DFT results

Task: estimate the HSE06 result for W2SeSTe2 (Pm) (remark: doubtful: it includes the strain energy of another functional's geometry).
Answer: energy of mixing ΔE_mix (reference states: WSTe and WSeTe, both in space group R3m) -2.759 meV atom⁻¹